Computed values

According to r²SCAN, Sc$_{4}$TiTaMo$_{4}$C$_{10}$ (01$\bar{1}$8) (space group No. 166) has a surface energy per unit area of 2.64 J/m^2.
At the r²SCAN level, a (20$\bar{2}$1) slab of molybdenum silicide (MoSi) (space group No. 187) shows a surface energy per unit area of 2.49 J/m^2.
At the r²SCAN level, a (100) slab of scandium technetium aluminum silicide (Sc$_{4}$Tc$_{2}$AlSi) (space group No. 123) shows a surface energy per unit area of 1.67 J/m^2.
At the r²SCAN level, the (10-17) surface of LiYS2 (space group R-3m) shows a surface energy per unit area of 0.51 J/m^2.
At the r²SCAN level, La$_{2}$Si$_{2}$P$_{5}$H (102) (space group No. 4) shows a surface energy per unit area of 0.64 J/m^2.
According to r2SCAN+rVV10, the (01-12) surface of BiMgSe2 (space group R-3m) (remark: perhaps lowered by a distortion) has a surface energy per unit area of 0.13 J/m^2.
At the r²SCAN level, the (10-10) surface of MgBeMn2Al4Mo3O16 (space group P3m1) (remark: may be polar) shows a surface energy per unit area of 1.73 J/m^2.
At the r2SCAN+rVV10 level, a (102) slab of cobalt telluride (CoTe$_{3}$) (space group No. 58) (spin-unpolarized) shows a surface energy per unit area of 0.54 J/m^2.